Computed values

| crystal | symmetry | experiment | method | result |
|---|---|---|---|---|
| F20 Pb7 Sb2 | P2_1/m | - | r²SCAN+rVV10 | density 7.32 g/cm³; energy above competing phases 22 meV/atom; cohesive energy 4.11 eV/atom |
| LiCaCuSiS4 | I-4 | - | r²SCAN | density 2.87 g/cm³; energy above competing phases 30 meV/atom |
| Ba6 Pt2 Si1 | P-3m1 | - | r²SCAN+rVV10 | density 4.89 g/cm³; energy above competing phases 123 meV/atom; cohesive energy 3.87 eV/atom; states at Fermi level 0.45 per eV per atom |
| K1 Mg2 P1 Sb1 | P4/nmm | - | rev-vdW-DF2 | density 3.15 g/cm³; energy above competing phases 109 meV/atom; states at Fermi level 0.14 per eV per atom |
| Y4Ni3ZrO14 | R-3m | - | r²SCAN+U | density 5.66 g/cm³; energy above competing phases 107 meV/atom |
| S4 Sc5 Si1 | I4/m | - | r²SCAN | density 3.46 g/cm³; energy above competing phases 2 meV/atom; cohesive energy 5.53 eV/atom; states at Fermi level 0.40 per eV per atom |
| BeAlSnP3 | Imm2 | - | r²SCAN | density 3.37 g/cm³; energy above competing phases 63 meV/atom; cohesive energy 3.85 eV/atom |
| δ-LiAlO2 | - | density = 3.51 g/cm³ (δ) | r²SCAN | density 3.53 g/cm³; energy above competing phases 32 meV/atom; cohesive energy 5.65 eV/atom |
| Zr2TiB6 | Pbam | - | r²SCAN | density 5.48 g/cm³; energy above competing phases 168 meV/atom; cohesive energy 6.83 eV/atom; states at Fermi level 0.15 per eV per atom |
| Au1 In3 Te5 | C222 | - | r²SCAN+rVV10 | density 6.37 g/cm³; energy above competing phases 13 meV/atom; cohesive energy 3.04 eV/atom |
| Bi1 In1 Se2 | P6_3/mmc | - | r²SCAN+rVV10 | density 7.04 g/cm³; energy above competing phases 101 meV/atom; cohesive energy 3.07 eV/atom; states at Fermi level 0.01 per eV per atom |
| As2 Lu3 Se1 | I4/mmm | - | r²SCAN+rVV10 | density 9.36 g/cm³; energy above competing phases 13 meV/atom; cohesive energy 5.57 eV/atom; states at Fermi level 0.23 per eV per atom |